First-principles data

formula, space group, case, theory, remark, cell volume per atom [Å³ per atom]
Co4Cu3, "I4/mmm, #139", -2% uniaxial strain along [100], MACE-MPA-0 (machine-learned potential), -, 11.3
Sc2GaSb, "Cmcm, #63", -, DFT (PBEsol), -, 22.0
ScTa2In3, "Cmmm, #65", -, DFT (PBEsol), -, 19.6
C16H14IN3S2, "P1, #1", at 6 GPa, r2SCAN+D3(BJ), -, 8.8
Ti5In4Ga, P4/mmm, +3% uniaxial strain along [110], DFT (PBEsol), -, 17.9
Sc3Rh2Pt, "P4/mmm, #123", -1% biaxial strain in the (001) plane, r2SCAN+SOC, "doubtful: the k-mesh, or the interpolation on it, may be too coarse", 16.8
IrCu, Pm-3m, -, DFT (PBEsol), -, 12.7
LiLu2NbO6, "P2_1/c, #14", -0.8% biaxial strain in the (010) plane, DFT (PBEsol), -, 11.3